According to scalar-relativistic MP2, a free pair of neutral neon and iron atoms (lowest state identified, atoms colliding head-on, vs. initial relative kinetic energy) (remark: not checked against measurements) has a distance of closest approach at 1000 eV of 0.404 angstrom and a distance of closest approach at 3000 eV of 0.2576 angstrom. According to scalar-relativistic ωB97M-V, an isolated pair of neutral Zn and As atoms (lowest electronic state found, head-on collision, by centre-of-mass energy) (remark: not checked against measurements) has a distance of closest approach at 1 eV of 1.946 angstrom, a distance of closest approach at 3 eV of 1.757 angstrom, a distance of closest approach at 10 eV of 1.514 angstrom, a distance of closest approach at 30 eV of 1.268 angstrom, a distance of closest approach at 100 eV of 1.006 angstrom and a distance of closest approach at 300 eV of 0.798 angstrom. At the scalar-relativistic LDA level, a free pair of neutral hydrogen and iridium atoms (lowest state identified, atoms colliding head-on, vs. initial relative kinetic energy) (remark: not checked against measurements; lacks spin-orbit coupling, which matters here) shows a distance of closest approach at 1 eV of 1.073 angstrom, a distance of closest approach at 3 eV of 1.021 angstrom, a distance of closest approach at 10 eV of 0.903 angstrom, a distance of closest approach at 30 eV of 0.741 angstrom and a distance of closest approach at 100 eV of 0.542 angstrom. According to scalar-relativistic MP2, an isolated pair of neutral Ti and I atoms (lowest electronic state found, head-on collision, by centre-of-mass energy) (remark: not checked against measurements; less sure, as one determinant describes the pair poorly) has a distance of closest approach at 1 eV of 1.965 angstrom, a distance of closest approach at 3 eV of 1.880 angstrom and a distance of closest approach at 10 eV of 1.692 angstrom. According to scalar-relativistic LDA, a free pair of neutral zinc and gallium atoms (lowest state identified, atoms colliding head-on, vs. initial relative kinetic energy) (remark: not checked against measurements) has a distance of closest approach at 1000 eV of 0.561 angstrom and a distance of closest approach at 3000 eV of 0.3923 angstrom. At the scalar-relativistic PBE0 level, a free pair of neutral sulfur and platinum atoms (lowest state identified, atoms colliding head-on, vs. initial relative kinetic energy) (remark: not checked against measurements) shows a distance of closest approach at 300 eV of 0.828 angstrom, a distance of closest approach at 1000 eV of 0.593 angstrom and a distance of closest approach at 3000 eV of 0.4179 angstrom. At the scalar-relativistic r²SCAN level, a free pair of neutral carbon and titanium atoms (lowest state identified, atoms colliding head-on, vs. initial relative kinetic energy) (remark: not checked against measurements; r2SCAN's free Ti atom has a configuration that isn't the lowest in CCSD(T)) shows a distance of closest approach at 1 eV of 1.230 angstrom, a distance of closest approach at 3 eV of 1.179 angstrom, a distance of closest approach at 10 eV of 1.065 angstrom, a distance of closest approach at 30 eV of 0.908 angstrom, a distance of closest approach at 100 eV of 0.710 angstrom and a distance of closest approach at 300 eV of 0.523 angstrom. At the scalar-relativistic CCSD(T) level, a free pair of neutral phosphorus and ruthenium atoms (lowest state identified, atoms colliding head-on, vs. initial relative kinetic energy) (remark: not checked against measurements) shows a distance of closest approach at 1000 eV of 0.535 angstrom and a distance of closest approach at 3000 eV of 0.3644 angstrom. At the scalar-relativistic CCSD(T) level, a free pair of neutral cesium and thallium atoms (lowest state identified, atoms colliding head-on, vs. initial relative kinetic energy) (remark: not checked against measurements; lacks spin-orbit coupling, which matters here) shows a distance of closest approach at 1 eV of 2.625 angstrom, a distance of closest approach at 3 eV of 2.357 angstrom, a distance of closest approach at 10 eV of 2.003 angstrom, a distance of closest approach at 30 eV of 1.669 angstrom and a distance of closest approach at 100 eV of 1.330 angstrom. According to scalar-relativistic MP2, a free pair of neutral ruthenium and tin atoms (lowest state identified, atoms colliding head-on, vs. initial relative kinetic energy) (remark: not checked against measurements) has a distance of closest approach at 30 eV of 1.475 angstrom and a distance of closest approach at 100 eV of 1.206 angstrom. At the scalar-relativistic r²SCAN level, a free pair of neutral yttrium and barium atoms (lowest state identified, atoms colliding head-on, vs. initial relative kinetic energy) (remark: not checked against measurements) shows a distance of closest approach at 1000 eV of 0.706 angstrom and a distance of closest approach at 3000 eV of 0.503 angstrom. According to scalar-relativistic PBE0, an isolated pair of neutral H and W atoms (lowest electronic state found, head-on collision, by centre-of-mass energy) (remark: not checked against measurements) has a distance of closest approach at 300 eV of 0.3687 angstrom, a distance of closest approach at 1000 eV of 0.2223 angstrom and a distance of closest approach at 3000 eV of 0.1287 angstrom.